Simulation summary

Within RPBE, the symmetric (101)[010] tilt GB in CuAl₂ (θ phase) decorated with F interstitials (1.08 solute atoms/nm²) (remark: not checked against measurements; a lower structure of the clean boundary exists) is found to have a segregation energy from the same sort of site in bulk CuAl₂ (negative if bound) at the most stable site of -0.51 eV.